Computed values

r²SCAN gives tetragonal K8Tl3MgNbO3F12 (I4mm) a volume per atom of 18 Å³/atom.

r²SCAN predicts that orthorhombic Si2AsH4 (Fddd) has a calculated lowest direct bandgap of 4.31 eV.

the study of doping limits (r²SCAN+rVV10, against HSE06's band edges) predicts that monoclinic TaOI2 (C2/m) has an n-type Fermi-level pinning position below the conduction band edge of -0.89 eV.

r²SCAN gives the (021) surface of ThGe2 (Cmcm) (remark: on (021), next to Ge and Th) a DFT-r2SCAN energy of side-by-side H2 dissociation products of -0.69 eV.